optB88-vdW predicts that Pb₄GeTe₅ (I4, no. 79) (remark: doubtful: it includes the strain energy of another functional's geometry) has an E_f of -0.35 eV atom⁻¹.
HSE06 predicts that the copper scandium aluminum oxide CuSc₂AlO₅ (P3m1, no. 156) (lattice parameters set to CuGa₂AlO₅ values) has a theoretical lowest direct bandgap of 1.690 eV.